First-principles data

tetragonal YZr4N4 (310) (space group I4/m, tetragonal); r2SCAN+rVV10; workfunction 2.85 eV
tetragonal Pd2Si (dipalladium silicide) (space group I4/mmm, tetragonal), (112) face; r2SCAN; workfunction 4.84 eV [experiment: Pd2Si (P-62m): work function = 5.1 eV (approximate mid-value of reported values)]
hexagonal Zr4GaC2 (10-11) (space group P63/mmc, hexagonal); r2SCAN; workfunction 3.31 eV
Sm4Mg3Al (space group R-3m), (11-20) surface; r2SCAN; workfunction 3.41 eV
rhombohedral Li3Ga7 (02-21) (space group R-3m, rhombohedral); r2SCAN; workfunction 3.94 eV
orthorhombic Sr3Rh2Sb2 (210) (space group Pbcm, orthorhombic); r2SCAN+rVV10; workfunction 2.89 eV
Eu3PbO (space group Pm-3m), (100) surface; r2SCAN; workfunction 2.27 eV
L10 PtCd (001); r2SCAN; workfunction 4.05 eV
monoclinic Zr2Ti3Si4 (102) (space group P21/c, monoclinic); r2SCAN; workfunction 3.99 eV
cubic CaB6 (calcium boride) (space group Pm-3m, cubic), (111) face; PBEsol; workfunction 4.67 eV [experiment: CaB6 (Pm-3m): work function = 2.86 eV (thermionic emitter)]
monoclinic Tl3PbBi (100) (space group C2/m, monoclinic); r2SCAN+rVV10; workfunction 3.71 eV
Fe2MnSi (space group Fm-3m), (331) surface; r2SCAN; workfunction 4.24 eV
EuZn5 (space group P6/mmm), (20-21) surface; r2SCAN+rVV10; workfunction 3.61 eV
CsCl-type RhBe (310); r2SCAN; workfunction 4.45 eV
tetragonal Tb2PtAl4Si2 (103) (space group I4/mmm, tetragonal); r2SCAN; workfunction 3.16 eV
SrPd3Cu2 (space group P6/mmm), (21-31) surface; r2SCAN+rVV10; workfunction 4.08 eV